Calculated properties

In substituting for Sn in PbSnF4 [C2221] (1 in 4) was studied in DFT (PBEsol), where its cell length a equals 7.173 Å, its b-axis lattice constant equals 7.281 Å, its lattice parameter c equals 7.985 Å, its ⟨d⟩ from the doped site to its 4 NNs equals 2.176 Å and its per-atom volume change ΔV/V0 equals -0.972 %.

Within DFT (PBE), Sc substituting for Zr (site 2 of 4) in Zr4PtPd3Si4 [Pm] (1 in 8) is found to have a cell length a of 6.649 Å, a b-axis lattice constant of 3.919 Å, a lattice parameter c of 7.640 Å, a ⟨d⟩ from the doped site to its 15 NNs of 3.076 Å and a per-atom volume change ΔV/V0 of 0.032 %.

Within DFT (PBE), ordered In0.5Ga0.5N [P-4m2] is found to have a cell length a of 3.378 Å and a lattice parameter c of 4.841 Å.

Sc substituting for Mo in TiMoSe4 [P-6m2] (1 in 4) was studied in PBE+D3(BJ), where its cell length a equals 3.418 Å, its lattice parameter c equals 12.32 Å, its ⟨d⟩ from the doped site to its 6 NNs equals 2.634 Å and its per-atom volume change ΔV/V0 equals 2.462 %.